Computed values

Formula, Symmetry, Case, Method, Remark, Result
awaruite (Ni3Fe), -, "lead on the nickel site (Pb_{Ni}), on 1 of 24 sublattice sites", DFT-PBEsol, doubtful, net spin magnetisation per cell 36.94 μB
K4CdCl6 (potassium hexachlorocadmate), #167, "neutral cadmium-on-potassium antisite defect (Cd_{K}) (8-fold site), supercell of 44 atoms", DFT-r2SCAN, -, net spin magnetisation per cell 1 μB; highest spin magnetic moment among all atomic sites 0.480 μB
sulphotsumoite (Bi3Te2S), -, "cadmium on the bismuth site (Cd_{Bi}) (next to 3 Bi), on 1 of 18 sublattice sites", r2SCAN+D3(BJ)-ATM, "doubtful: the moment doesn't fit the electron count, so bands are partly filled on this k-mesh", net spin magnetisation per cell 0.556 μB; highest spin magnetic moment among all atomic sites 0.073 μB
CuZn3InS5, #1, "chlorine on the sulfur site (Cl_{S}) (site 2 of 10), 5% Cl substitution", SOGGA, "doubtful: the moment doesn't fit the electron count, so bands are partly filled on this k-mesh", net spin magnetisation per cell 0.748 μB; highest spin magnetic moment among all atomic sites 0.206 μB
Cu2CrSe4, #121, "neutral chromium-on-copper antisite defect (Cr_{Cu}), supercell of 35 atoms", mBEEF, -, net spin magnetisation per cell 5 μB; highest spin magnetic moment among all atomic sites 3.274 μB
rutile NiF2, P42/mnm, "Cu substituting for Ni, 1 in 8", DFT-PBEsol, -, net spin magnetisation per cell 1 μB; highest spin magnetic moment among all atomic sites 1.607 μB
K2GeSe3, #2, "chlorine on the selenium site (Cl_{Se}) (site 1 of 3), on 1 of 18 sublattice sites", r2SCAN+rVV10, -, net spin magnetisation per cell 1 μB; highest spin magnetic moment among all atomic sites 0.206 μB
Ta2MoVS8, #25, "neutral hydrogen interstitial (H_{i}), supercell of 24 atoms", HSEsol, -, net spin magnetisation per cell 3.965 μB; highest spin magnetic moment among all atomic sites 1.160 μB
K5AuBi2, #166, "neutral gold-on-bismuth antisite defect (Au_{Bi}), supercell of 32 atoms", DFT-r2SCAN, "doubtful: the moment doesn't fit the electron count, so bands are partly filled on this k-mesh", net spin magnetisation per cell 1.5 μB; highest spin magnetic moment among all atomic sites 0.086 μB
antiperovskite Na3TeH, -, "neutral hydrogen vacancy defect (Vac_{H}), supercell of 40 atoms", DFT-r2SCAN, -, net spin magnetisation per cell 1 μB; highest spin magnetic moment among all atomic sites 0.017 μB
KPO2F2 (potassium difluorophosphate), #62, "germanium on the phosphorus site (Ge_{P}), on 1 of 4 sublattice sites", DFT-PBEsol, -, net spin magnetisation per cell 1 μB; highest spin magnetic moment among all atomic sites 0.421 μB
CuPtF6, P-1, "Cr substituting for Cu (site 1 of 2), 1 in 6", DFT-PBEsol, -, net spin magnetisation per cell 7 μB; highest spin magnetic moment among all atomic sites 2.447 μB
MgAc2NiO6, #225, "nitrogen on the oxygen site (N_{O}), on 1 of 24 sublattice sites", revTPSS, -, net spin magnetisation per cell 1 μB; highest spin magnetic moment among all atomic sites 0.501 μB
orthorhombic tantalum(V) nitride, -, "rhenium on the tantalum site (Re_{Ta}) (site 2 of 2), on 1 of 18 sublattice sites", optB86b-vdW, "doubtful: the moment doesn't fit the electron count, so bands are partly filled on this k-mesh", net spin magnetisation per cell 1.871 μB; highest spin magnetic moment among all atomic sites 1.084 μB
SrBi2O6, #162, "zinc on the bismuth site (Zn_{Bi}), on 1 of 6 sublattice sites", vdW-DF-cx, -, net spin magnetisation per cell 3 μB; highest spin magnetic moment among all atomic sites 0.403 μB
clinopyroxene MgGeO3, C2/c, "Au substituting for Mg (site 2 of 2), 25% Au", DFT-PBEsol, -, net spin magnetisation per cell 1 μB; highest spin magnetic moment among all atomic sites 0.450 μB
In4AlP4Sb, Cm, "neutral In vacancy (site 2 of 4), 30-atom cell", DFT-PBEsol, "doubtful: the moment doesn't fit the electron count, so bands are partly filled on this k-mesh", net spin magnetisation per cell 0.778 μB; highest spin magnetic moment among all atomic sites 0.140 μB
C3Se2Cl4, #11, "neutral chlorine vacancy defect (Vac_{Cl}) (site 3 of 3), supercell of 36 atoms", r2SCAN+rVV10, -, net spin magnetisation per cell 1 μB; highest spin magnetic moment among all atomic sites 0.374 μB
Ba4IrO6, #167, "potassium on the barium site (K_{Ba}) (8-fold site), on 1 of 16 sublattice sites", r2SCAN+rVV10, -, net spin magnetisation per cell 5 μB; highest spin magnetic moment among all atomic sites 0.699 μB
wurtzite-stannite Cu2CdSiS4, -, "iron on the copper site (Fe_{Cu}), on 1 of 8 sublattice sites", r2SCAN+rVV10, -, net spin magnetisation per cell 3 μB; highest spin magnetic moment among all atomic sites 2.652 μB
FeIrO4, I41md, "Ga substituting for Fe, 1 in 4", DFT-HSE06, -, net spin magnetisation per cell 1 μB; highest spin magnetic moment among all atomic sites 2.264 μB
Ge2MnSe4, #166, "rhenium on the manganese site (Re_{Mn}), on 1 of 4 sublattice sites", DFT-HSE06, -, net spin magnetisation per cell 13.83 μB; highest spin magnetic moment among all atomic sites 4.338 μB
CuWO3F2, #11, "iron on the copper site (Fe_{Cu}), on 1 of 4 sublattice sites", DFT-PBEsol, -, net spin magnetisation per cell 7 μB; highest spin magnetic moment among all atomic sites 3.838 μB
Rb4K2Fe2O5, #8, "aluminum on the iron site (Al_{Fe}) (site 1 of 2), on 1 of 4 sublattice sites", r2SCAN+rVV10, -, net spin magnetisation per cell 3 μB; highest spin magnetic moment among all atomic sites 3.274 μB
BiNbO4 (bismuth niobate), #88, "neutral niobium-on-bismuth antisite defect (Nb_{Bi}), supercell of 24 atoms", DFT-r2SCAN, -, net spin magnetisation per cell 2 μB; highest spin magnetic moment among all atomic sites 1.236 μB
Zr2TiSiO8, #35, "antimony on the titanium site (Sb_{Ti}), on 1 of 4 sublattice sites", DFT-PBEsol, -, net spin magnetisation per cell 1 μB; highest spin magnetic moment among all atomic sites 0.443 μB
Sc3InS6, #146, "arsenic on the sulfur site (As_{S}) (site 2 of 2), 16.7% As substitution", r2SCAN+rVV10, -, net spin magnetisation per cell 1 μB; highest spin magnetic moment among all atomic sites 0.349 μB
Al4CO4, Cmc21, "Nb substituting for Al (site 3 of 3), 12.5% Nb", DFT-PBEsol, -, net spin magnetisation per cell 2 μB
Na2Li2HfO4, #12, "neutral lithium vacancy defect (Vac_{Li}), supercell of 27 atoms", vdW-DF-cx, -, net spin magnetisation per cell 1 μB; highest spin magnetic moment among all atomic sites 0.215 μB
zinc-blende boron arsenide, -, "manganese on the boron site (Mn_{B}), on 1 of 27 sublattice sites", DFT-PBEsol, "doubtful: the moment doesn't fit the electron count, so bands are partly filled on this k-mesh", net spin magnetisation per cell 3.852 μB; highest spin magnetic moment among all atomic sites 3.088 μB
B4 magnesium selenide, -, "platinum on the magnesium site (Pt_{Mg}), on 1 of 24 sublattice sites", SCAN, -, net spin magnetisation per cell 2 μB; highest spin magnetic moment among all atomic sites 0.969 μB
orthorhombic lanthanum scandate, -, "phosphorus on the oxygen site (P_{O}) (4-fold site), on 1 of 24 sublattice sites", r2SCAN+D3(BJ), -, net spin magnetisation per cell 1 μB; highest spin magnetic moment among all atomic sites 0.446 μB